DFT results

Crystal  Symmetry  System  Functional  Remark  Result
Gd-doped wurtzite Ga0.75Sc0.25N with Gd on 16.7% of cation sites  -  stress-free, Ga28Sc12Gd8N48 SQS supercell, one configuration  HSE06 on r2SCAN+rVV10 geometries  this method missed its lab check; 4f levels left out  calculated band gap (counting any defect levels) 3.31 eV
rutile SnO2  P4_2/mnm  Cu_Sn, global-minimum configuration found for each charge state  r²SCAN  the spin is unsure; not checked against measurements  relaxation volume (charge 0) -4.6 Å³
reaction GaCl2(OH)(g) → GaCl(OH)(g) + Cl(g)  -  -  CCSD(T)//ωB97X-D3(BJ)  not checked against measurements  bond dissociation energy at 0 K 4.24 eV
amorphous In-Ga-Zn oxide (In:Ga:Zn = 1:3:6)  -  Zn atom (bonded to 5 O at 1.94 to 2.20 Å), defect-free, quenched sample 2  LAK on r2SCAN geometries  such values missed their lab check; a learned potential made the glass; the sign means little, as η is near 1  quadrupole coupling C_Q of ⁶⁷Zn -8.8 MHz
chlorinated monoclinic HfO2(-111) surface at a Cl coverage of 9.2 nm⁻²  -  top Hf atom (originally bonded to 4 O and 3 Cl) carrying 3 H (the surface has 3 Cl fewer), A = 1.31 nm² per surface cell  r2SCAN+rVV10  includes the strain of a crowded layer  Bader charge of the Hf atom 2.50 e; total Bader charge of the ligands -1.84 e; outward displacement of the Hf atom -0.08 Å; length of the Hf atom's shortest bond to the surface 1.97 Å; number of the Hf atom's remaining bonds to the surface 4
Ag segregant at the Ti-terminated Cu(111)/TiN(111) coincidence interface  -  solute in place of Cu, 1.1 Å away from the interface plane, areal density one solute per 0.66 nm², 4:3 cell matching, rotation angle 30°, TiN in-plane strains of -2.4% and -2.4%  r²SCAN  not checked against measurements; an idealized interface, with no sites tried inside the TiN  segregation energy from a substitutional site in bulk Cu (negative if bound) 0.06 eV
gas-phase DEA reaction PClBr2 + e⁻ → PBr2⁻ + Cl  -  -  B2GP-PLYP-D3(BJ)//ωB97X-D3(BJ)  not checked against measurements  thermochemical threshold energy at 0 K 1.38 eV
anatase TiO2 with 1 Sc for Ti and 1 interstitial Li in 8 formula units  -  lowest arrangement found, stress-free, space group P1  r2SCAN+rVV10  not checked against measurements; functionals give different space groups  share of O in the valence band edge 0.97; share of Ti in the conduction band edge 0.98